Calculated properties

When Ag substituting for Lu in Lu2Si2O7 [C2/m] (1 in 6) is calculated with r2SCAN+rVV10, the net spin moment of the cell is 2 μB and the largest spin moment on one atom is 0.808 μB. When F substituting for C (site 1 of 3) in 6H-SiC [P63mc] (1 in 24) is calculated with HSE06 (remark: doubtful), the net spin moment of the cell is 0.500 μB and the largest spin moment on one atom is 0.007 μB. We ran LDA+U on a Ni_Mg center in MgO (sublattice concentration 1/27) and found that its net spin moment of the cell is 2 μB and its largest spin moment on one atom is 1.694 μB. We ran PBEsol on a V_B (q = 0) center in Na3BS3 [C2/c, #15] (periodic cell with 28 atoms) (remark: doubtful) and found that its net spin moment of the cell is 0.500 μB and its largest spin moment on one atom is 0.177 μB. We ran r2SCAN+rVV10 on an O_i (q = 0) center in NiNaAsO4 [P-1, #2] (periodic cell with 42 atoms) and found that its net spin moment of the cell is 12 μB and its largest spin moment on one atom is 1.690 μB. We ran r²SCAN on a P_Co (q = 0) center in dittmarite-type KH2CoPO5 (periodic cell with 40 atoms) and found that its net spin moment of the cell is 8 μB and its largest spin moment on one atom is 2.439 μB. We ran r²SCAN on a V_H (q = 0) center (2-fold site) in AlK2H5 [P4/mmm, #123] (periodic cell with 32 atoms) and found that its net spin moment of the cell is 1 μB and its largest spin moment on one atom is 0.023 μB. We ran r²SCAN on a S_O center in ZnIrBa2O6 [Fm-3m, #225] (16.7% S doping) (remark: not the ground state) and found that its net spin moment of the cell is 3 μB and its largest spin moment on one atom is 1.148 μB.